| formula | case | method | remark | domain wall energy per unit area [mJ/m²] | activation energy per unit area for moving the entire domain wall one step [mJ/m²] | ΔP between the adjacent domains [μC/cm²] |
|---|---|---|---|---|---|---|
| 180° polarization domain wall on (11-20) in wurtzite-structure BeO | the armchair inversion boundary | PBEsol | not checked against measurements | 255.3 | 281.6 | 247.4 |